DFT results

Ba2YNbO6 (BYNO) [Fm-3m], sheared by +5.4% between the [110] and [001] axes / PBEsol (remark: doubtful) / lowest q = 0 optical phonon frequency ν_opt (minus sign if imaginary): -107.2 cm^-1
CaHBr [P4/nmm], +2% biaxial strain in the (001) plane, other dimensions held / revPBE+D3(BJ) (remark: doubtful: it relaxed to a cell whose proportions differ from the given one's by over 8%) / lowest q = 0 optical phonon frequency ν_opt (minus sign if imaginary): 98.13 cm^-1
SiBr3 [C2/m] / SevenNet-l3i5+D3(BJ) (machine-learned potential) / lowest q = 0 optical phonon frequency ν_opt (minus sign if imaginary): 20.48 cm^-1
LaBiO3 [Pmm2] / PBE+D3(BJ) / lowest q = 0 optical phonon frequency ν_opt (minus sign if imaginary): -132.4 cm^-1
Ir3Fe [Pm-3m] / PBE (remark: not the ground state) / lowest q = 0 optical phonon frequency ν_opt (minus sign if imaginary): 97.27 cm^-1
NbScY2 [Pmm2] / PET-MAD-S 1.6 (machine-learned potential) / lowest q = 0 optical phonon frequency ν_opt (minus sign if imaginary): 70.77 cm^-1
L12 PtNi3 [Pm-3m] / PBE / lowest q = 0 optical phonon frequency ν_opt (minus sign if imaginary): 149.6 cm^-1
TaP (tantalum phosphide) [P-6m2], at the lattice parameters of MoP / r²SCAN / lowest q = 0 optical phonon frequency ν_opt (minus sign if imaginary): 405.3 cm^-1
ordered In0.5Al0.5As0.5Sb0.5 [Pmm2], +1% equibiaxial strain in (001), other strain components zero / PET-MAD-S 1.6 (machine-learned potential) / lowest q = 0 optical phonon frequency ν_opt (minus sign if imaginary): 60.29 cm^-1
Ge2NBr, nanosheet / SevenNet-l3i5 (machine-learned potential) / lowest q = 0 optical phonon frequency ν_opt (minus sign if imaginary): -34.01 cm^-1
AlB2N3 [Fmm2], 1 GPa / r²SCAN+rVV10 / lowest q = 0 optical phonon frequency ν_opt (minus sign if imaginary): -61.28 cm^-1
ordered GaTe0.5Se0.25S0.25 [P3m1] / LDA / lowest q = 0 optical phonon frequency ν_opt (minus sign if imaginary): 11.67 cm^-1
AuNiSnBi [P3m1] / MACE-MPA-0 (machine-learned potential) / lowest q = 0 optical phonon frequency ν_opt (minus sign if imaginary): 74.51 cm^-1
ordered Hg0.5Zn0.5Se0.5Te0.5 [R3m] / SevenNet-0 (machine-learned potential) / lowest q = 0 optical phonon frequency ν_opt (minus sign if imaginary): 32.32 cm^-1
BiSBr, sheet, +1.5% biaxial strain in its plane / PBEsol / lowest q = 0 optical phonon frequency ν_opt (minus sign if imaginary): -32.47 cm^-1
BeCd3S2Se2 [Cmm2] / PBEsol / lowest q = 0 optical phonon frequency ν_opt (minus sign if imaginary): 47.91 cm^-1
CrSc2N2O2 [P-6m2] / MACE-MPA-0 (machine-learned potential) / lowest q = 0 optical phonon frequency ν_opt (minus sign if imaginary): -156.1 cm^-1
rhombohedral antimony triselenide [R-3m] / PBE+D3(BJ) / lowest q = 0 optical phonon frequency ν_opt (minus sign if imaginary): 54.91 cm^-1
InCaRbP2 [P-4m2] / MACE-MPA-0 (machine-learned potential) / lowest q = 0 optical phonon frequency ν_opt (minus sign if imaginary): 30.79 cm^-1
Li2YBiS4 [C2/m] / revPBE / lowest q = 0 optical phonon frequency ν_opt (minus sign if imaginary): 68.50 cm^-1
ordered In0.5Al0.5Sb [P3m1], (0001)-plane biaxial strain: +1% / PET-OMAD-S+D3(BJ) (machine-learned potential) / lowest q = 0 optical phonon frequency ν_opt (minus sign if imaginary): 36.60 cm^-1
VZr7N8 [P-3m1] / SevenNet-0 (machine-learned potential) / lowest q = 0 optical phonon frequency ν_opt (minus sign if imaginary): 66.05 cm^-1
ordered HgSe0.4Te0.6 [R3m], +3% equibiaxial strain in (001), other strain components zero / Stillinger-Weber (force field) / lowest q = 0 optical phonon frequency ν_opt (minus sign if imaginary): 22.44 cm^-1
Ge2Si [I-4m2], (110)-plane biaxial strain: -1% / GFN1-xTB (tight binding) / lowest q = 0 optical phonon frequency ν_opt (minus sign if imaginary): 67.24 cm^-1